Calculated properties

Formula	Space group	Functional	E_form [eV/atom]
silver magnesium cadmium iodide Ag2Mg5Cd3I18	C2, #5	r²SCAN+rVV10	-0.91
KMg2SbP	P4/nmm, #129	rev-vdW-DF2	-0.53
Be3Sn2P4Se	P222	DFT-r2SCAN	-0.41
B4AsP3	P-43m, #215	DFT-HSE06	-0.39
hafnium tantalum arsenide HfTa4As5	I41md, #109	r²SCAN+rVV10	-0.73
Mg6HgZn3	P63mc	DFT-r2SCAN	-0.09
Hf-Zr-Cu-Au compound Hf3Zr3Cu2Au	I4mm, #107	DFT-r2SCAN	-0.25
Ti3CN	R3m, #160	DFT-PBEsol	-1.23